First-principles data

Mg2PdZn (Fm-3m), wavelength: 633, thickness: 10 / PBEsol / smallest eigenvalue of the plasma frequency tensor 8.07 eV / ratio of the second-largest to the largest principal plasma energy 1 / reflectance at 633 nm 79 % / −ε_1/ε_2 at 633 nm 1.14 / CIE 1976 lightness (L*) 92 / CIELAB red–green component -3